Crystal  Space group  Functional  net magnetic moment μ [Bohr magnetons per atom]
Nb3Co4B7  Cmcm  GGA-PBE  0.03